Calculated properties

## bilayer SnSe2 (antiparallel, AbC AcB stacking), under -2% biaxial strain, stacking listed bottom to top, anions in uppercase
rev-vdW-DF2 with spin-orbit coupling results
remark: not checked against measurements
avg. ESP at upper-layer atoms minus avg. ESP at lower-layer atoms: 31.6 mV